Simulation summary

Crystal & Symmetry & System & Method & Result \\
\hline
Hf$_{2}$CrN & R-3m, #166 & - & DFT-PBEsol & near-Fermi-level density of states (DOS, window half-width ≈ 0.2 eV) 0.745 states/eV per atom; average electron speed at the Fermi level 2.923 10⁵ m/s; near-E$_{F}$ spin polarization -35.28 %; modulus of rigidity (Hill average) 82.76 GPa; isotropic Young's modulus in the Voigt–Reuss–Hill (VRH) scheme 212.3 GPa; C$_{11}$ 348.7 GPa \\
Cu3InSb2 & I4/mmm & - & DFT-r2SCAN & near-Fermi-level density of states (DOS, window half-width ≈ 0.2 eV) 0.371 states/eV per atom \\
LaY$_{2}$NC$_{2}$ & P-3m1, #164 & biaxial ε$_{∥}$ = -2%, (0001) plane & DFT (LDA) & near-Fermi-level density of states (DOS, window half-width ≈ 0.2 eV) 1.113 states/eV per atom; ΔE vs. the undeformed cell 10.54 meV atom⁻¹; mean biaxial stress (tension positive) -5.162 GPa \\
TiZrSnSe$_{6}$ & R3, #146 & lattice fixed to that of HfZrSnSe$_{6}$ & rVV10 & near-Fermi-level density of states (DOS, window half-width ≈ 0.2 eV) 0.377 states/eV per atom \\
Be$_{5}$Hf & P6/mmm, #191 & - & DFT-HSE06 & near-Fermi-level density of states (DOS, window half-width ≈ 0.2 eV) 0.188 states/eV per atom \\
HfNbZnIn & P4mm, #99 & - & DFT (LDA) & near-Fermi-level density of states (DOS, window half-width ≈ 0.2 eV) 0.595 states/eV per atom; average electron speed at the Fermi level 3.888 10⁵ m/s \\
AgCu$_{2}$Ga & P-6m2, #187 & - & DFT (LDA) & near-Fermi-level density of states (DOS, window half-width ≈ 0.2 eV) 0.217 states/eV per atom; average electron speed at the Fermi level 9.710 10⁵ m/s \\
Ag$_{2}$SiSn & P4/mmm, #123 & - & DFT-HSE06 & near-Fermi-level density of states (DOS, window half-width ≈ 0.2 eV) 0.313 states/eV per atom \\